Calculated properties

surface reaction CF2C(OH)CHC(CF3)OH* → CF3C(O)CHC(CF2)OH* + H* over η2-CuAl(001) (Al/Cu termination, b < c < a setting) | optB88-vdW//rev-vdW-DF2 (remark: not checked against measurements) | Δ_rE for separately adsorbed species -0.78 eV
HfO2/SiO2 on strained Si0.75Ge0.25(001) with the in-plane lattice constant of Si, Si atom (bonded to 1 H at 1.47 Å, 2 Si at 2.34 to 2.35 Å and 1 Ge at 2.38 Å; bonded to the added H; 4.6 Å into the Si0.75Ge0.25 from the Si0.75Ge0.25/SiO2 interface at the channel's upper face) at a Si vacancy with added 4 H (charge 0; 3.0 Å into the Si0.75Ge0.25 from the Si0.75Ge0.25/SiO2 interface at the channel's upper face) in a stack | HSE06 ΔSCF (remark: atoms' shifts narrowly missed their lab check; one small model of the interface; the alloy is an ordered stand-in; the frozen core made Si's shifts 12% too large in test molecules) | Si 2p BE shift (reference: mean line position inside defect-free Si0.75Ge0.25) -0.01 eV
breakup of surface-bound CCHC into adsorbed CHC and a C adatom on the (111) face of rhodium already carrying 6.0 nitrogen atoms per square nanometer, 1.01 nm² of surface per periodic cell | optB88-vdW//rev-vdW-DF2 (remark: not checked against measurements; the layer has a lower arrangement that the search missed) | Δ_rE for separately adsorbed species 0.78 eV
cubic (zinc-blende) ZnS(110) with H2S adsorbed two-thirds molecularly and one-third dissociatively as SH and H, at one molecule per surface Zn site, band of the S-H stretch of weakly hydrogen-bonded SH2 bonded to Zn (the 2nd highest in wavenumber of 3 such; one mode per cell) at the reacting site before the step S-H* + SiMe3(NMe2) → S-SiMe3* + HNMe2, cell covering 1.2 square nanometres | r²SCAN+rVV10 (remark: rough for a hydrogen-bonded group) | Morse-estimated fundamental ν_01 2240 cm⁻¹
clean β-Mo2N(001) slab, ordered monolayer of the amine C18H39N (R-NH2 → RNH2*, R = octadecyl), packing density 5.54 molecules/nm², 1 per supercell | rev-vdW-DF2 (remark: not checked against measurements; r2SCAN+rVV10's magnetism here may be an artefact) | work function Φ of the uncoated substrate 4.14 eV
amorphous SiO2 with 4.1 OH per nm², band of the Si-O stretch of O bonded to Hf and Si (the lower in wavenumber of 2 such; one mode per cell) at the reacting site after the step O-H* + O-Hf(OH)3* → (O)2Hf(OH)2* + H2O (earlier: HfCl4 binds at O-H and loses Cl as HCl, then H2O replaces the grafted group's Cl with OH, releasing HCl (three times)), 1.5 nm² cell | r²SCAN+rVV10 (remark: such values missed their lab check in r2SCAN+rVV10; one small patch, and a learned potential made the glass; the product may have lower forms) | harmonic vibrational frequency 987 cm⁻¹ | harmonic frequency ω of the deuterated analog (D for H) 988 cm⁻¹
reaction TiF4(g) + 3/2 Si2H6(g) → TiSi2(s) + SiF4(g) + 9/2 H2(g) | RPBE//rev-vdW-DF2 (remark: this method missed its lab check, putting depositions too far uphill) | reaction energy (electronic) -0.69 eV | free energy of reaction, ΔG_r, at 200 °C and a partial pressure of 1 bar for each gas -2.02 eV | free energy of reaction, ΔG_r, at 300 °C and a partial pressure of 1 bar for each gas -2.27 eV | free energy of reaction, ΔG_r, at 400 °C and a partial pressure of 1 bar for each gas -2.52 eV
an As vacancy near the interface of HfO2 on Ga-terminated GaAs(001), 1.8 Å into the GaAs from interface 1, the upper cation-terminated (001) face of GaAs against HfO2, at a site bonded to 4 Ga | hybrid DFT (HSE06) (remark: one site in one model; this method missed its lab check; includes rebonding) | ε_vert(0→-1) − E_VBM(GaAs) 1.28 eV | E(q = -1, geometry of q = 0) − E(q = -1, relaxed geometry) 0.39 eV | ε_vert(-1→0) − E_VBM(GaAs) 0.52 eV | E(q = 0, geometry of q = -1) − E(q = 0, relaxed geometry) 0.37 eV | mass-weighted structural difference between the equilibrium geometries in charge states 0 and -1 5.9 amu^½ Å
an O vacancy in amorphous In-Zn oxide (In:Zn = 1:2), 156-atom sample no. 7, Fermi level at the conduction band minimum, against ½O2 | hybrid DFT (HSE06) (remark: a learned potential made the glass; not checked against measurements) | formation energy at the most stable site in charge state 0 2.55 eV
an extra Co atom in amorphous SiOₓ with x = 1.75, charge +1, mean over cells | DD-PBE0 on r²SCAN geometries (remark: not checked against measurements; the glass is a bond-switching model) | effective migration barrier over 10 Å, measured from the lowest site 0.80 eV
a-In-W-Zn-O (In:W:Zn = 3:1:2) containing an H_i defect, model 1 (155 atoms/cell), Fermi level at E_C, reservoir ½H2 | DD-PBE0 (remark: a learned potential made the glass; not checked against measurements; includes a lasting rearrangement of the glass) | E_form at the most stable site (OH beside 2 trapped e⁻, q = -1) -0.78 eV
aluminium nitride (AlN), Zr–vacancy defect pair (Zr(Al)–V(Al)), charge +1, spin 3/2, about Cs symmetry, nucleus: N with 3 Al at 1.87 to 1.89 Å, with the most spin, mean of 2 alike | DD-PBE0 on HSE06 geometries (remark: the ground state is unsure) | a_iso(¹⁴N) 9.24 MHz | ¹⁴N anisotropic hyperfine constant b (A∥ = a + 2b) 12.5 MHz | ¹⁴N nuclear quadrupole coupling constant 5.59 MHz | local spin population from Voronoi analysis 0.837 electrons
reaction 2 Ni(acac)2(g) + 7 Al(CH3)3(g) → Ni2Al3(s) + 4 Al(acac)(CH3)2(g) + 13/4 C2H4(g) + 13/2 CH4(g), acac: acetylacetonate | optB88-vdW//rev-vdW-DF2 (remark: this method missed its lab check, putting depositions too far uphill) | reaction energy (electronic) -12.80 eV | free energy of reaction, ΔG_r, at 200 °C and a partial pressure of 1 bar for each gas -14.11 eV | free energy of reaction, ΔG_r, at 300 °C and a partial pressure of 1 bar for each gas -14.41 eV | free energy of reaction, ΔG_r, at 400 °C and a partial pressure of 1 bar for each gas -14.69 eV
clean Ge(001)-2x1, reaction Si3H8(g) → Si3H7* + H* (dissociative adsorption) at neighbouring atoms of two dimers in one row (bare Ge and bare Ge), cell cross-section 2.56 nm² parallel to the surface | r²SCAN+rVV10 | Si-Ge bond length of the newly formed bond in the product 2.39 angstrom | H-Ge bond length of the newly formed bond in the product 1.55 angstrom
amorphous In-Zn oxide (In:Zn = 1:5), Zn atom (bonded to 4 O; 3.41 Å from the defect) at an O vacancy with one H 2.6 Å away (charge +1; as H on metal; the missing O was bonded to 1 In and 3 Zn; the metals nearest to the vacant site are Zn at 2.4 Å, Zn at 2.6 Å, Zn at 2.7 Å, In at 2.9 Å and Zn at 3.1 Å) | DFT (r2SCAN) (remark: such values missed their lab check; a learned potential made the glass; includes a lasting rearrangement of the glass; the sign means little, as η is near 1) | ⁶⁷Zn C_Q 16.3 MHz | asymmetry parameter η of the electric field gradient tensor 1
ZrCl* to Zr* + Cl* step over Al-terminated D023 ZrAl3(110) | harmonic transition-state theory on RPBE//rev-vdW-DF2 | lg(k_fwd/s⁻¹) at 200 °C -1.9 | lg(k_fwd/s⁻¹) at 300 °C 0.6 | lg(k_fwd/s⁻¹) at 400 °C 2.4 | log₁₀(k_−1/s⁻¹), reverse step, per site with θ = 1 for each reacting adsorbate, T = 300 °C 8.7